DFT results

hybrid DFT (HSE06) predicts that interstitial O in bixbyite In2O3 in Ia-3 (charge -1, spin 1/2, about C1 symmetry, nucleus: In with 7 O at 2.14 to 2.38 Å, 2.38 Å from the atom with the most spin) (remark: this charge is never the stable one; the isotropic part lacks core polarization) has an isotropic ¹¹⁵In hyperfine coupling a of -157 MHz and an axial ¹¹⁵In hyperfine coupling b (A∥ = a + 2b) of 4.48 MHz.